Cu in Fm-3m, cleavage on the (110) plane, cut between atomic planes 1.26 Å apart
functional: r2SCAN
density of broken bonds: 66.5 per nm²
longitudinal elastic stiffness along the plane's normal: 264 GPa

hexagonal beryllium (Be) in P6_3/mmc, hexagonal, cleavage on the (01-12) plane, cleaved between atomic layers spaced 0.44 Å apart
functional: r2SCAN
density of broken bonds: 83.3 per nm²
longitudinal elastic stiffness along the plane's normal: 362 GPa

cubic carbon (C) in Fd-3m, cubic, cleavage on the (100) plane, cleaved between atomic layers spaced 0.89 Å apart
functional: r2SCAN
density of broken bonds: 31.6 per nm²
longitudinal elastic stiffness along the plane's normal: 1116 GPa